Calculated properties

DFT-HSE06 run on ordered Mg0.2Hg0.8Te (R3m, rhombohedral) finished: theoretical minimum direct band gap = 0.281 eV
BEEF-vdW run on Ca2Ni3O8(110) surface (C2/m, monoclinic), thickness t = 10.0 Å finished: theoretical minimum direct band gap = 0.269 eV
r²SCAN+D3(BJ) run on Sc2STe2 (Cm) finished: theoretical minimum direct band gap = 0.333 eV
DFT-HSE06 run on AsAuCa(11-20) surface (P6_3mc, hexagonal), thickness t = 4.4 Å finished: theoretical minimum direct band gap = 1.273 eV
DFT-HSE06 run on AsKLi2 (R-3m, rhombohedral) finished: theoretical minimum direct band gap = 1.065 eV, m_h* (harmonic average over directions) = 0.385 m_e
DFT-HSE06 run on ordered Cs0.5Rb0.5BrF(100) surface (I4mm, tetragonal), thickness t = 4.2 Å finished: theoretical minimum direct band gap = 3.858 eV
DFT-HSE06 run on InP(100) surface (P4_2/mnm, tetragonal), thickness t = 17.9 Å finished: theoretical minimum direct band gap = 1.736 eV [measured: bulk InP (cubic (-43m), F-43m): band gap 1.35 eV]
DFT-HSE06 run on Sr3P2 (P-3m1) finished: theoretical minimum direct band gap = 1.810 eV